{"compound": "clean (111) surface of platinum", "system": "Cl atom (in Cl3Si; bonded to Si, and to Pt of the surface) of reacted SiHCl3 (split into Cl3Si (on Pt) and H (on Pt)), coverage 0.94 per nm²", "method": "RPBE ΔSCF on r2SCAN+rVV10 geometries", "remark": "not checked against measurements; other products may be lower", "core-level Cl 2p3/2 binding-energy shift (relative to Cl bonded to Si in gaseous SiHCl3, after adding the adsorbate-free surface's work function) [eV]": -2.29}
{"compound": "bare β-Si₃N₄ (0001) surface", "system": "Cl atom (in Cl3Si; bonded to Si; one of 3 alike) of the adsorbed product of the step SiCl3* → SiCl2* + Cl* (earlier: Si2Cl6 dissociates at its bond to SiCl3; SiCl3 = trichlorosilyl), coverage 0.67 per nm²", "method": "HSE06 ΔSCF on r2SCAN+rVV10 geometries", "remark": "not checked against measurements; the surface is metastable, as it has a lower form; the product may have lower forms", "core-level Cl 2p3/2 binding-energy shift (relative to Cl bonded to Si in gaseous Si2Cl6) [eV]": -1.91}
{"compound": "bare monoclinic HfO2(-111)", "system": "Cl atom (bonded to 2 Hf of the surface) of reacted SiMe2Cl2 (split into C2H6ClSi (on Hf and O) and Cl (on Hf)), coverage 0.76 per nm²", "method": "HSE06 ΔSCF on r2SCAN+rVV10 geometries", "remark": "not checked against measurements; other products may be lower", "core-level Cl 2p3/2 binding-energy shift (relative to Cl bonded to Si in gaseous SiMe2Cl2) [eV]": -2.24}
{"compound": "clean C54 TiSi₂(001) surface", "system": "Cl atom (in Cl2MoO; bonded to Mo, and to Ti of the surface; Cl-Mo 2.44 Å, Cl-surface Ti 2.58 Å) of reacted MoOCl4 (split into Cl2Mo (on Si and Ti), O (on Si and Ti) and 2 × Cl (on Ti)), coverage 0.64 per nm²", "method": "RPBE ΔSCF on r2SCAN+rVV10 geometries", "remark": "not checked against measurements; the thin slab distorts; the surface is metastable, as it has a lower form; other products may be lower", "core-level Cl 2p3/2 binding-energy shift (relative to Cl bonded to Mo in gaseous MoOCl4, after adding the adsorbate-free surface's work function) [eV]": -3.68}
{"compound": "clean (110) surface of tungsten", "system": "Cl atom (in ClTi; bonded to Ti, and to W of the surface) of the adsorbed product of the step TiCl2* → TiCl* + Cl* (earlier: TiCl4 dissociates at its bond to Cl, then the fragment gives Cl to the face), coverage 0.88 per nm²", "method": "RPBE ΔSCF on r2SCAN+rVV10 geometries", "remark": "not checked against measurements; the product may have lower forms", "core-level Cl 2p3/2 binding-energy shift (relative to Cl bonded to Ti in gaseous TiCl4, after adding the adsorbate-free surface's work function) [eV]": -2.24}
{"compound": "bare monoclinic ZrO2(-111)", "system": "Cl atom (bonded to 2 Zr of the surface) of reacted PCl3 (split into Cl2P (on O and Zr) and Cl (on Zr)), coverage 0.75 per nm²", "method": "PBEsol ΔSCF on r2SCAN+rVV10 geometries", "remark": "not checked against measurements; other products may be lower", "core-level Cl 2p3/2 binding-energy shift (relative to Cl bonded to P in gaseous PCl3) [eV]": -3.03}
{"compound": "bare diamond(100), with symmetric dimers (2×1)", "system": "Cl atom (bonded to C of the surface) of reacted BCl3 (split into BCl2 (on C) and Cl (on C)), coverage 0.99 per nm²", "method": "r2SCAN ΔSCF on r2SCAN+rVV10 geometries", "remark": "not checked against measurements; other products may be lower", "core-level Cl 2p3/2 binding-energy shift (relative to Cl bonded to B in gaseous BCl3) [eV]": -1.74, "initial-state part of the Cl 2p3/2 shift (relative to Cl bonded to B in gaseous BCl3) [eV]": 0.19, "final-state (screening) part of the Cl 2p3/2 shift (relative to Cl bonded to B in gaseous BCl3) [eV]": -1.93}
{"compound": "clean (111) surface of palladium", "system": "Cl atom (in Cl3Si; bonded to Si; one of 2 alike) of reacted Si2Cl6 (split into Cl3Si (on Pd), 2 × Cl (on Pd) and ClSi (on Pd)), coverage 0.95 per nm²", "method": "PBEsol ΔSCF on r2SCAN+rVV10 geometries", "remark": "not checked against measurements; other products may be lower", "core-level Cl 2p3/2 binding-energy shift (relative to Cl bonded to Si in gaseous Si2Cl6, after adding the adsorbate-free surface's work function) [eV]": -2.74}
{"compound": "InGaZnO₄ (amorphous, 6.9 surface OH per nm²)", "system": "Cl atom (in Cl2Si; bonded to Si; one of 2 alike) of the adsorbed product of the step O-H* + O-SiCl3* → (O)2SiCl2* + HCl (earlier: SiCl4 binds at O-H and loses Cl as HCl), coverage 0.86 per nm²", "method": "PBEsol ΔSCF on r2SCAN+rVV10 geometries", "remark": "not checked against measurements; one small patch, and a learned potential made the glass; the surface is metastable, as it has a lower form; the product may have lower forms", "core-level Cl 2p3/2 binding-energy shift (relative to Cl bonded to Si in gaseous SiCl4) [eV]": -1.93}
{"compound": "bare β-Ga₂O₃ (010) surface", "system": "Cl atom (bonded to Hf; Cl-Hf 2.31 Å) of intact adsorbed HfCl4, coverage 0.73 per nm²", "method": "PBEsol ΔSCF on r2SCAN+rVV10 geometries", "remark": "not checked against measurements; the surface is metastable, as it has a lower form; at best metastable, as a reacted form is lower; a bond of the surface opens", "core-level Cl 2p3/2 binding-energy shift (relative to Cl bonded to Hf in gaseous HfCl4) [eV]": -1.57}
{"compound": "bare Cu(111)", "system": "Cl atom (bonded to Si, and to Cu of the surface; one of 2 alike) of intact adsorbed SiCl3, coverage 1.14 per nm²", "method": "RPBE ΔSCF on r2SCAN+rVV10 geometries", "remark": "not checked against measurements", "core-level Cl 2p3/2 binding-energy shift (relative to Cl bonded to H in gaseous HCl, after adding the adsorbate-free surface's work function) [eV]": -3.78}
{"compound": "clean NiSi(010) slab (Miller indices referred to the Pnma cell with b shortest)", "system": "Cl atom (bonded to Ge, and to Ni of the surface; one of 2 alike) of intact adsorbed GeCl4, coverage 0.89 per nm²", "method": "RPBE ΔSCF on r2SCAN+rVV10 geometries", "remark": "not checked against measurements; the thin slab distorts; the surface is metastable, as it has a lower form; partly dissociated, with a bond stretched by over 18%; at best metastable, as a reacted form is lower", "core-level Cl 2p3/2 binding-energy shift (relative to Cl bonded to Ge in gaseous GeCl4, after adding the adsorbate-free surface's work function) [eV]": -3.93}
{"compound": "hydroxylated hexagonal La₂O₃(0001) surface at a coverage of 10.0 OH nm⁻²", "system": "Cl atom (in Cl3Ti; bonded to Ti, and to La of the surface; accepting 2 H bonds from O; one of 2 alike) of the adsorbed product of the step O-H* + TiCl4 → O-TiCl3* + HCl, coverage 0.83 per nm²", "method": "HSE06 ΔSCF on r2SCAN+rVV10 geometries", "remark": "not checked against measurements; one of several forms of this termination; the surface is metastable, as it has a lower form; the product may have lower forms; a little less sure, as it converged slowly", "core-level Cl 2p3/2 binding-energy shift (relative to Cl bonded to Ti in gaseous TiCl4) [eV]": -3.99}
{"compound": "bare CoSi2(111), ending in a Si-Co-Si trilayer", "system": "Cl atom (bonded to Si and Co of the surface) of reacted MoOCl4 (split into Cl2MoO (on Co and Si), Cl (on Si) and Cl (on Co and Si)), coverage 0.91 per nm²", "method": "PBEsol ΔSCF on r2SCAN+rVV10 geometries", "remark": "not checked against measurements; other products may be lower", "core-level Cl 2p3/2 binding-energy shift (relative to Cl bonded to Mo in gaseous MoOCl4, after adding the adsorbate-free surface's work function) [eV]": -1.70}
{"compound": "TiN(111), with a full layer of NH in the places of the next N", "system": "Cl atom (in Cl3Zr; bonded to Zr; accepting an H bond from N; one of 3 alike) of the adsorbed product of the step N-H* + ZrCl4 → N-ZrCl3* + HCl, coverage 1.08 per nm²", "method": "PBEsol ΔSCF on r2SCAN+rVV10 geometries", "remark": "not checked against measurements; an idealized termination; the product may have lower forms", "core-level Cl 2p3/2 binding-energy shift (relative to Cl bonded to Zr in gaseous ZrCl4, after adding the adsorbate-free surface's work function) [eV]": -5.00}
{"compound": "pristine α-Al₂O₃(0001)", "system": "Cl atom (bonded to W; Cl-W 2.29 Å) of intact adsorbed WOCl4, coverage 0.73 per nm²", "method": "r2SCAN ΔSCF on r2SCAN+rVV10 geometries", "remark": "not checked against measurements; partly dissociated, with a bond stretched by over 18%; at best metastable, as a reacted form is lower; a bond of the surface opens; less sure, as electrons probably drifted into a level that the hole pulls down", "core-level Cl 2p3/2 binding-energy shift (relative to Cl bonded to W in gaseous WOCl4) [eV]": -1.58, "final-state (screening) part of the Cl 2p3/2 shift (relative to Cl bonded to W in gaseous WOCl4) [eV]": -1.08}
{"compound": "fluorinated wurtzite ZnO(10-10), with 11.9 F per nm²", "system": "Cl atom (bonded to Hf, and to Zn of the surface) of intact adsorbed HfCl4, coverage 0.75 per nm²", "method": "PBEsol ΔSCF on r2SCAN+rVV10 geometries", "remark": "not checked against measurements; the surface is metastable, as it has a lower form; at best metastable, as a reacted form is lower; a bond of the surface opens", "core-level Cl 2p3/2 binding-energy shift (relative to Cl bonded to Hf in gaseous HfCl4) [eV]": -0.45}
{"compound": "pristine AlN (101̄0) facet", "system": "Cl atom (bonded to Ta, and to Al of the surface; one of 4 alike) of intact adsorbed TaCl5, coverage 1.08 per nm²", "method": "HSE06 ΔSCF on r2SCAN+rVV10 geometries", "remark": "not checked against measurements; partly dissociated, with a bond stretched by over 18%; at best metastable, as a reacted form is lower", "core-level Cl 2p3/2 binding-energy shift (relative to Cl bonded to Ta in gaseous TaCl5, a mean over 5 such atoms) [eV]": -1.83}
{"compound": "bare Si₀.₅Ge₀.₅(100) slab with surface dimers buckled in a p(2 × 2) pattern", "system": "Cl atom (bonded to Al, and to Si of the surface) of intact adsorbed AlCl3, coverage 0.82 per nm²", "method": "PBEsol ΔSCF on r2SCAN+rVV10 geometries", "remark": "not checked against measurements; one random arrangement of the alloy", "core-level Cl 2p3/2 binding-energy shift (relative to Cl bonded to Al in gaseous AlCl3) [eV]": -1.92}